Simulation summary

PBEsol predicts that Pb3SiC2 [#156] (pressurized to 3 GPa) has an atomic volume of 19.8 Å3/atom.